First-principles data

trigonal Cd<sub>2</sub>HgSSe<sub>2</sub> (P-3m1, #164)
functional: r2SCAN
R(589 nm): 33.34 %
real refractive index (589 nm): 3.629
real refractive index (193 nm): 1.341
Im(ñ) at 193 nm: 1.782

LaRu2FeO6 (R3)
functional: PBEsol
remark: doubtful
R(589 nm): 33.70 %
real refractive index (589 nm): 2.271
Im(ñ) at 589 nm: 1.732
real refractive index (193 nm): 2.038
Im(ñ) at 193 nm: 1.443

IrRh6In (P4/mmm), +3% uniaxial strain along [001]
functional: PBEsol
R(589 nm): 76.64 %
real refractive index (589 nm): 2.443
real refractive index (193 nm): 0.954
Im(ñ) at 193 nm: 1.855

orthorhombic HIrS<sub>2</sub> (Pmn2<sub>1</sub>, #31)
functional: GW (G₀W₀@r2SCAN)
remark: doubtful
R(589 nm): 37.71 %
real refractive index (589 nm): 4.077
Im(ñ) at 589 nm: 0.636